Computed values

Q: What does DFT-PBEsol give for HgBa2Ca2Cu3O8 (P4/mmm) (-0.75% biaxial strain in the (100) plane)?
A: The density of states within about 0.4 eV of the Fermi level is 0.159 states/eV per atom, the energy relative to the unstrained cell is 1.036 meV/atom and the mean in-plane stress, positive in tension is -1.290 GPa.